DFT results

TiPN3 (C2/c) by DFT (r2SCAN) -> bulk modulus B0 233 GPa
CrMoO3F3 (R3) by r²SCAN+U -> bulk modulus B0 32 GPa
CsIr2Ge2 (I4/mmm) by DFT (r2SCAN) -> bulk modulus B0 42 GPa
TaCo2PH (Cmcm) by DFT (r2SCAN) -> bulk modulus B0 263 GPa